Calculated properties

a bilayer of α-In2Se3-type Al2Se3 (fourfold side down) on α-In2Se3-type Al2Se3 (fourfold side up) with its upper layer shifted 7/12 of the cell's long diagonal from AcBbA AcCbA stacking (sites lettered from the bottom, anions in capitals, AcBbA BaAcB is at 1/3) was studied in r2SCAN+rVV10 (remark: not checked against measurements), where its energy relative to AcBbA BaAcB stacking equals 7.30 meV per unit cell and its interlayer separation measured between the facing planes of atoms equals 3.474 Å.